DFT results

Task: estimate the HISS result for MgHg3RhNi (C2/m).
Answer: density of states within about 0.4 eV of the Fermi level 0.300 states/eV per atom and energy of mixing from Mg4RhNi and Hg4RhNi in the I422 structure -45.49 meV/atom

Task: estimate the HSE12s result for TaNiSi (F-43m) (at 15 GPa).
Answer: theoretical band gap 0.00 eV

Task: estimate the HSE06 result for orthorhombic Ti2MoPd3Ge3 (Amm2).
Answer: volume 15.3 Å³/atom

Q: What does PBEsol give for trigonal Pt3Zn2Sb (P-3m1)?
A: The density of states within about 0.2 eV of the Fermi level is 0.313 states/eV per atom, the shear modulus (Hill average) is 34.62 GPa, the Young's modulus (Hill average) is 96.20 GPa, the elastic constant C11 is 255.5 GPa, the elastic constant C12 is 139.5 GPa and the elastic constant C13 is 131.2 GPa.